MgSiO3 (R32, rhombohedral)
functional: GGA-PBEsol
elastic Debye temperature: 933.2 K
observed: MgSiO3 (phase not stated): Debye temperature 710 K

BaSc2Si2 (P4mm)
functional: MS2
remark: doubtful: it includes the strain energy of another functional's geometry
energy of formation: -0.37 eV/atom